DFT results

formula; space group; case; theory; remark; result
As3 N1 Pd2; P21; -; DFT (r2SCAN); -; "density ρ 7.713 g/cm^3; average distance from each atom to its closest neighbor 2.177 Å; unit-cell parameter a 5.758 Å; unit cell dimension b 5.791 Å; lattice parameter c 5.833 Å; lattice parameter β (conventional cell) 91.39 deg"
Al4 Cu2 Ni3 Pt1; P3m1; -; PET-OMat-S (machine-learned potential); -; "Voigt–Reuss–Hill shear modulus 44.70 GPa; modulus of elasticity (Hill average) 121.0 GPa; elastic tensor component C11 200.3 GPa; elastic tensor component C12 123.3 GPa; elastic tensor component C13 83.96 GPa; elastic tensor component C33 262.9 GPa"
Chevrel-phase Mo3Se4; -; I_Se (3-fold site), 1-in-16 replacement; DFT (r2SCAN); -; "unit-cell parameter a 9.912 Å; lattice parameter c 11.14 Å; mean dopant–neighbour distance over the 3 closest atoms 2.796 Å; change in average atomic volume 1.000 %"
Ag1 Cu1 La1 Y1; F-43m; (110) surface, 12.7 Å thick film; DFT-PBEsol; -; workfunction 3.02 eV
TaNb15; Cmmm; neutral Nb vacancy (site 3 of 7), 32-atom cell; DFT (r2SCAN); -; "average displacement of first-nearest-neighbor atoms away from the defect site -0.081 Å; maximum host-atom displacement 0.099 Å"
Ru3CoNi2Al6; Amm2; neutral Ru vacancy (next to 8 Al, 1 Ni and 5 Ru), 24-atom cell; MS0; -; density of states within about 0.4 eV of the Fermi energy 0.307 states/eV per atom
moissanite-6H (silicon carbide); -; Nb_Si (site 2 of 3), 1-in-24 replacement; DFT (r2SCAN); -; "unit-cell parameter a 3.094 Å; lattice parameter c 15.22 Å; mean dopant–neighbour distance over the 4 closest atoms 2.046 Å; change in average atomic volume 1.780 %"
Ba1 Zn5; Cmcm; Ga_Zn (site 2 of 3), 1-in-20 replacement; hybrid DFT (HSE06); -; density of states within about 0.4 eV of the Fermi energy 0.302 states/eV per atom
In7GaAs5Sb3; R3m; neutral As interstitial, 48-atom cell; hybrid DFT (HSE06); doubtful; "M_tot per cell 0.500 μ_B; max. atomic spin moment m_s 0.168 μ_B"
Al1 Pd2 Y3; P4/mmm; (110) surface, 9.8 Å thick film; AM05; doubtful: it includes the strain energy of another functional's geometry; surface energy σ 1.23 J m⁻²
B6 Mn1 V1; Cm; -; revTPSS; -; "density of states within about 0.4 eV of the Fermi energy 0.292 states/eV per atom; spin polarization near the Fermi level 11.13 %; max. atomic spin moment m_s 1.016 μ_B"
PtNi3Si4; P21/m; -; DFT-PBEsol; -; volume 12.6 Å³ per atom